Simulation summary

PET-OMat-S+D3(BJ) (machine-learned potential) run on GaBP2 (R3m), biaxially strained by -3% in the (0001) plane finished: volume per atom = 14.8 A^3/atom